Simulation summary

| compound | space group | system | functional | energy relative to the unstrained structure [meV/atom] | longitudinal stress in uniaxial tension (+) or compression (−) [GPa] |
|---|---|---|---|---|---|
| CdHg3S2Te2 | R3m, No. 160 | +1% uniaxial strain parallel to [1-100] | DFT (PBEsol) | 0.231 | 0.331 |